Calculated properties

1. single NO molecule on free-standing 1L h-BN with a triangular N-centred four-atom vacancy whose 6 edge atoms are replaced by O: RPBE-D3(0) on r2SCAN+rVV10 geometries (remark: r2SCAN+rVV10 missed its lab check on the few such cases measured; a lower site may be missing; partly strain, at r2SCAN+rVV10's lattice constant) barrier to pass through the sheet from its deepest physisorption well 0.94 eV